crystal, space group, case, theory, remark, "equilibrium activation energy Q for diffusion via Ni vacancies in the Ni-rich limit, measured from its lowest-energy site [eV]", "equilibrium activation energy for diffusion by the Ni vacancy mechanism, relative to its most stable site (Al-rich limit) [eV]"
NiAl, "Pm-3m, No. 221", "Mo solute, rich limits set by the pure elements or spontaneous vacancies, ignoring other compounds", PBEsol on r²SCAN geometries, the same calculation in r2SCAN missed its lab check; this route is in doubt, 4.70, 2.56